{"formula": "Cu(111) + 9.1 I/nm² (adsorbed on the bare surface)", "case": "reaction HI(g) → I(surface) + 1/2 H2(g), 0.66 nm² cell", "xc": "rev-vdW-DF2//r2SCAN+rVV10", "remark": "r2SCAN+rVV10 missed its lab check; a rebuilt layer, which a real surface needn't reach", "avg. reaction energy, zero to current coverage [eV]": -1.13}
{"formula": "clean RuAl(110) with adsorbed WCl₅", "case": "coverage 1.00 per nm², intact", "xc": "vdW-DF2", "remark": "at best metastable, as a reacted form is lower in r2SCAN+rVV10", "shortest adsorbate–surface W–Al distance [Å]": 2.66}
{"formula": "Cl-covered Si(001)-2×1 with rebonded SB steps", "case": "reaction GeH4(g) + Cl* → H* + GeH3Cl(g) (exchange with a surface group; the two bonds swap partners) at a surface Si atom that is rebonded to a step, 4.73 nm² cell", "xc": "RPBE//r2SCAN+rVV10", "remark": "not checked against measurements", "adsorption energy prior to reaction, negative for binding [eV]": 0.26, "reaction energy with both reactants and products at infinite separation [eV]": 0.08, "reaction energy excluding product desorption (separated reactants to adsorbed products) [eV]": 0.86, "energy needed to release the adsorbed product into the gas phase [eV]": -0.78}
{"formula": "α-cristobalite SiO2(101) with 4.9 single silanols per nm²", "case": "etch step (*O)3SiCl + HF(g) → (*O)2SiClF + *OH (HF breaking the Si-O back bond), 1.63 nm² cell", "xc": "r2SCAN+rVV10", "ZPE correction to the activation energy from the adsorbed state [eV]": -0.07, "zero-point energy correction to the TS energy with respect to the isolated reactants [eV]": 0.01, "vibrational zero-point correction to ΔE_ads of the unreacted molecule [eV]": 0.08, "zero-point energy correction to the reaction energy relative to the separated reactants [eV]": 0.10}